Simulation summary

Calculations on an O atom (bonded to 2 In and 1 Ga; 3.47 Å from the defect) at an O vacancy (charge +2; the missing O was bonded to 2 In and 1 Ga; nearest metals Ga at 1.7 Å, In at 2.5 Å, In at 2.7 Å, Zn at 3.1 Å and In at 3.4 Å) in amorphous InGaZnO4 of low density (4.75 g/cm³) with LAK on r2SCAN geometries (remark: such values missed their lab check; a learned potential made the glass) yield a quadrupole coupling C_Q of ¹⁷O of 3.79 MHz. Calculations on an O atom (bonded to 3 In; 3.90 Å from the defect) at interstitial H (charge -1; as H on metal; nearest metals In at 1.7 Å, In at 2.0 Å, In at 3.0 Å, In at 3.1 Å and In at 3.1 Å) in In2O3 in the amorphous state with DFT-r2SCAN (remark: such values missed their lab check; a learned potential made the glass; usually not the lowest form at this charge; includes a lasting rearrangement of the glass) yield a quadrupole coupling C_Q of ¹⁷O of 4.99 MHz and a field-gradient asymmetry η of 0.35. Calculations on an O atom (bonded to 2 Ga and 2 Zn at 1.87 to 2.15 Å) in amorphous multicomponent oxide with In, Ga and Zn cations in a mole ratio of 1:3:6 (defect-free, quenched sample 2) with r2SCAN with semicore states (remark: such values missed their lab check; a learned potential made the glass) yield a quadrupole coupling C_Q of ¹⁷O of -2.51 MHz.